[MACE-MPA-0 (machine-learned potential)] Sr2Hf3O8 [C2/m]: lowest optical phonon at the zone centre (negative if imaginary) = 80.62 cm⁻¹
[r²SCAN] monoclinic ordered Ba0.5Sr0.25Ca0.25O [No. 10], shear strain of +3.6% between the [100] and [010] directions: lowest optical phonon at the zone centre (negative if imaginary) = 54.77 cm⁻¹, mean electronic relative permittivity = 3.788, long-wavelength refractive index (mean over directions) = 1.946
[HSE] CrB-type NbB, (010) plane strained biaxially by +4.5%, remaining dimensions unchanged: lowest optical phonon at the zone centre (negative if imaginary) = 176.8 cm⁻¹
[MEAM (force field)] B19 MoPt, biaxially strained by -0.8% in the (010) plane: lowest optical phonon at the zone centre (negative if imaginary) = 82.21 cm⁻¹
[r²SCAN] CdMg4S4Se [I-4m2], -1.5% biaxial strain in the (110) plane: lowest optical phonon at the zone centre (negative if imaginary) = 53.03 cm⁻¹, mean electronic relative permittivity = 4.164, long-wavelength refractive index (mean over directions) = 2.041
[r²SCAN] tetragonal ZnPbP2 [No. 122]: lowest optical phonon at the zone centre (negative if imaginary) = 63.10 cm⁻¹
[PET-OMat-S (machine-learned potential)] orthorhombic ScHf4Ti [No. 38]: lowest optical phonon at the zone centre (negative if imaginary) = 85.95 cm⁻¹
[GGA-PBEsol] rhombohedral BaLaNO [No. 160], biaxially strained by +1.5% in the (10-10) plane: lowest optical phonon at the zone centre (negative if imaginary) = 49.98 cm⁻¹
[PET-MAD-S 1.6 (machine-learned potential)] SrMgLaIn [P4mm]: lowest optical phonon at the zone centre (negative if imaginary) = 77.50 cm⁻¹
[MACE-MPA-0 (machine-learned potential)] orthorhombic Cs2CdS2 [No. 72]: lowest optical phonon at the zone centre (negative if imaginary) = 35.91 cm⁻¹
[SevenNet-0+D3(BJ) (machine-learned potential)] rhombohedral CS14 [No. 166], under 1.5 GPa: lowest optical phonon at the zone centre (negative if imaginary) = 28.81 cm⁻¹
[SevenNet-l3i5 (machine-learned potential)] monoclinic Pb2ZnS3 [No. 12]: lowest optical phonon at the zone centre (negative if imaginary) = -132.6 cm⁻¹